r²SCAN molecular dynamics run on initially clean Cu(111) surface with F at a coverage of 6.1 × 10¹⁴ cm⁻², recoil ejection of CuF from the surface, outward-normal kick to the whole CuF group incl. shared ligands, 9 Cu-Cu and 2 F-Cu bonds to the surface, Cu 1.44 Å below the highest atom, 0.66 nm² cell, 0 K, single trajectory at 5.356 eV recoil (remark: may be off, as the trajectory didn't conserve energy well) finished: greatest force pulling the CuF back = 1.82 eV/Å, rise of the CuF at the greatest force = 0.620 Å, angle of its flight from the normal (as the CuF comes clear) = 13 degrees, kinetic energy of its lateral motion (as the CuF comes clear) = 0.04 eV, kinetic energy of its rotation and vibration (as the CuF comes clear) = 0.18 eV, kinetic energy of the slab (as the CuF comes clear) = 0.45 eV